CO2(ads) → CO(ads) + O(ads) on the Pt(111) surface
functional: harmonic transition-state theory on RPBE//rev-vdW-DF2
log10 of the reverse rate constant in s⁻¹ at 300 °C, per site at unit coverages: 4.7
log10 of the probability of reaction per surface impingement from the gas at 300 °C: -18.5

gas-phase reaction Sn(iPr)(NMe2)3 + H2O → Sn(iPr)(NMe2)2(OH) + HNMe2
functional: ωB97M(2)//PBE0-D3(BJ)
remark: not checked against measurements
heat of reaction at 298 K (ΔH, negative if exothermic): -27.4 kJ mol⁻¹

amorphous form of InGaZnO4, In atom (bonded to 5 O; to 6 O without the defect; 2.81 Å from the defect) at an O vacancy holding one H (charge -1; as H on metal; the missing O was bonded to 1 In, 1 Ga and 1 Zn; nearest metals In at 1.5 Å, Ga at 1.6 Å, Ga at 2.6 Å, Ga at 3.5 Å and Ga at 3.6 Å)
functional: r2SCAN
remark: such values missed their lab check, which had only other elements; a learned potential made the glass; the structure isn't a minimum in HSE06; metals trap two of the electrons, and in HSE06 such forms are almost never as stable as charge +1
C_Q (e²qQ/h) of ¹¹⁵In: 311 MHz
electric field gradient asymmetry parameter: 0.22

clean (110) facet of Mo, reaction Mo(MeCp)(CO)2(NO) → O* + C8H7MoNO2* (Mo(MeCp)(CO)2(NO) = dicarbonyl(methylcyclopentadienyl)(nitrosyl)molybdenum) at a full inhibitor layer of butanethiol (bound by BuSH → C4H9S* + ½ H2; 5.9 per nm²), 1.54 nm² cell
functional: optB88-vdW//r²SCAN+rVV10
remark: not checked against measurements; the top may be a constrained point on the way into the layer
transition-state level, with the zero of energy at the separated reactants: 3.53 eV
TS energy on the inhibited surface relative to that on the uninhibited surface, each at its best site: 9.51 eV

I substituting for one Al atom in the top layer of Al/Sc-terminated Al3Sc(111), I relaxes off the site
functional: RPBE on rescaled rev-vdW-DF2 geometries
remark: the same calculation in rev-vdW-DF2 missed its lab check on pure metals
incorporation energy of I in place of Al (I supplied by gaseous HI minus ½ H2, displaced atom going to crystalline Al): -0.44 eV
E_seg (vs. equivalent site 4.9 Å deep, negative when this site is preferred): -3.02 eV

surface-hydroxylated m-ZrO2(-111) (4.5 OH_br/nm²), N atom (in C6H18N3Zr; bonded to 2 C and Zr, and to Zr of the surface; one of 2 alike) of the adsorbed product of the step O-H* + Zr(NMe2)4 → O-Zr(NMe2)3* + HNMe2, coverage 0.75 per nm²
functional: r²SCAN+rVV10
remark: the product may have lower forms
shortest N-C bond distance: 1.46 angstrom
longest N-C bond distance: 1.47 angstrom
N–Zr bond length: 2.19 angstrom
N(adsorbate)-Zr(surface) bond distance: 2.41 angstrom
z coordinate relative to the highest non-hydrogen atom of the slab without adsorbate: 0.9 angstrom

SiMe3(NMe2) adsorbed on chlorinated rutile TiO2(110), with 2.6 terminal Cl and 2.6 bridging Cl per nm², coverage 0.87 per nm², intact
functional: r²SCAN+rVV10
remark: the gap nearly closes, so it's sensitive to the cell and method
deformation energy of the substrate: 0.11 eV
deformation energy of the adsorbate: 0.07 eV
interaction energy of adsorbate and substrate frozen in their adsorbed geometries: -1.04 eV
nonlocal dispersion contribution to the adsorption energy: -0.51 eV

reaction Pt(CH3)2(Cp)* → Pt(CH3)2* + (Cp)* on Si-terminated PtSi(011) (axes b < a < c)
functional: RPBE//rev-vdW-DF2
remark: this method puts whole depositions too far uphill; a pose with a barely broken bond is lower
reaction energy at infinite separation of the adsorbed species: -1.01 eV

ZrF4 in amorphous form, reaction Zr(hfac)2* + 2 F* → Zr vacancy + ZrF2(hfac)2(g) at a top Zr atom (originally bonded to 6 F), 1.39 nm² cell
functional: HSE06-D3(BJ)//r²SCAN+rVV10
remark: not checked against measurements; crowded by its periodic images; one site of one small amorphous model
ΔE_des of the etch product: 2.93 eV

free pair of neutral aluminum and copper atoms, lowest electronic state found, spin-unrestricted
functional: scalar-relativistic LDA
remark: unlike r2SCAN's
net number of unpaired spins at a separation of 1.3 Å: 0.00
net number of unpaired spins at a separation of 1.4 Å: 0.00

amorphous HfO2 surface bearing 6.7 OH groups per nm², reaction O-H* + HfCp2Me2 → O-Hf(C5H5)Me2* + CpH (HfCp2Me2 = bis(cyclopentadienyl)dimethylhafnium) at a full inhibitor layer of acetylacetone (enol) (bound by Hacac + OH* → C5H7O2* + H2O; 3.3 per nm²), 1.19 nm² cell
functional: HSE06-D3(BJ)//r²SCAN+rVV10
remark: not checked against measurements; from a constrained structure, not a true saddle; one patch of a glass that a learned potential made
transition-state level, with the zero of energy at the separated reactants: 3.51 eV
activation energy from the adsorbed state: 4.21 eV
TS energy on the inhibited surface relative to that on the uninhibited surface, each at its best site: 3.65 eV

Rh2Si(0 1 2) surface (Pnma), outer planes as cut: Si/Si/Rh/Rh at depths of 0.0/0.2/0.4/0.5 Å, axes: 5.5 × 3.9 × 7.4 Å
functional: optB88-vdW//rev-vdW-DF2
remark: not checked against measurements
work function φ: 5.00 eV